First-principles data

Within r²SCAN ΔSCF on r²SCAN+rVV10 geometries, a surface Al atom (bonded to 3 O, and to O of the adsorbate; 0.6 Å below the adsorbate-free surface's top heavy atom) beside reacted H2O (split into OH (on Al) and H (on O)) on bare amorphous Al2O3 (coverage 0.90 per nm²) (remark: one small patch, and a learned potential made the glass; other products may be lower) is found to have an Al 2p3/2 BE shift from the substrate signal of 0.16 eV, an initial-state part of BE(Al 2p3/2) − BE(substrate Al 2p3/2) of -0.27 eV and an Al 2p3/2 final-state shift vs. the substrate line of 0.43 eV.